Q: What does r2SCAN meta-GGA give for Hf$_2$Ta$_2$VAlC$_4$ in P6$_3$/mmc?
A: The magnetization M is 0.00 μB/atom.

Task: estimate the r2SCAN meta-GGA result for VIr2 in I41/amd.
Answer: magnetization M 0.14 μB/atom

Q: What does HSE06 hybrid DFT give for Pb2P2O7 in P-1?
A: The magnetization M is 0.00 μB/atom.

Task: estimate the r²SCAN+U result for NiSeO$_4$·H$_2$O in C2/c.
Answer: magnetization M 0.00 μB/atom

Task: estimate the DFT (PBEsol) result for SnV$_4$O$_{12}$ in C2/c.
Answer: magnetization M 0.00 μB/atom

Task: estimate the r2SCAN meta-GGA result for Ba$_2$Ca$_3$Al$_5$Si$_5$ in P$\bar{6}$m2.
Answer: magnetization M 0.00 μB/atom

Q: What does r²SCAN+rVV10 give for Rb4TlSbCl12 in P4/mmm?
A: The magnetization M is 0.00 μB/atom.

Q: What does r²SCAN+rVV10 give for Cs$_3$PbSb$_3$ in Cm?
A: The magnetization M is 0.00 μB/atom.

Q: What does r2SCAN meta-GGA give for TiV$_5$C$_4$ in C2/m (remark: the magnetic order is undecided)?
A: The magnetization M is 0.04 μB/atom.

Task: estimate the r²SCAN+rVV10 result for Ba$_2$PtSn$_6$ in Amm2.
Answer: magnetization M 0.00 μB/atom

Task: estimate the r2SCAN meta-GGA result for ilmenite NaSbO3 in R-3.
Answer: magnetization M 0.00 μB/atom

Q: What does r²SCAN+rVV10 give for CuHg$_2$InTe$_4$ in Pmn2$_1$?
A: The magnetization M is 0.00 μB/atom.

Task: estimate the r²SCAN+rVV10 result for Tb$_4$Se$_5$ in I4/m (remark: 4f moments left out).
Answer: magnetization M 0.00 μB/atom

Q: What does r2SCAN meta-GGA give for Sc$_5$AsS$_4$ in C2/m?
A: The magnetization M is 0.00 μB/atom.

Q: What does r2SCAN meta-GGA give for TbMn$_2$Si$_2$ in I4/mmm (remark: 4f moments left out)?
A: The magnetization M is 0.00 μB/atom.
In experiments on TbMn2Si2 (I4/mmm), the saturation moment per atom is 1.12 μB (ThCr2Si2 type, powder, 4.2 K, at 20 kOe, Faraday method).

Task: estimate the r2SCAN meta-GGA result for Nb$_2$O$_3$ (niobium(III) oxide) in C2/c.
Answer: magnetization M 0.00 μB/atom

Task: estimate the r2SCAN meta-GGA result for Ba2GaSnN in P21/m.
Answer: magnetization M 0.00 μB/atom

Q: What does r²SCAN+rVV10 give for K$_3$TeCl in Pnma?
A: The magnetization M is 0.00 μB/atom.

Task: estimate the r²SCAN+rVV10 result for KScSe$_4$ in P4/nbm.
Answer: magnetization M 0.00 μB/atom

Task: estimate the r2SCAN meta-GGA result for ScP in F-43m.
Answer: magnetization M 0.00 μB/atom

Q: What does r²SCAN+rVV10 give for AgCdGaTe$_3$ in I$\bar{4}$2d?
A: The magnetization M is 0.00 μB/atom.

Task: estimate the r2SCAN meta-GGA result for Ca2InTaO6 in P21/c.
Answer: magnetization M 0.00 μB/atom

Task: estimate the r2SCAN meta-GGA result for Fe$_3$PdAs$_8$ in P2/m.
Answer: magnetization M 0.01 μB/atom

Task: estimate the r²SCAN+rVV10 result for In$_3$GaBi$_4$ in P$\bar{4}$3m.
Answer: magnetization M 0.00 μB/atom